r2SCAN molecular dynamics gives the recoil ejection of SiF3 from the surface of H-terminated Si(100)-(2×1) (one H per dimer atom) after addition of 5.1 HF per nm² (whole SiF3 group kicked along the outward surface normal, 1 Si–Si bond to the surface, group's Si atom 1.48 Å below the topmost atom, 1.18 nm² cell, 0 K) (remark: this method missed its lab check on differences between elements' cohesive energies; the threshold for a recoil of one of its atoms alone could be quite different) a threshold recoil energy of 5.25 eV and a ratio of the threshold recoil energy to the frozen-atom removal energy of 1.62.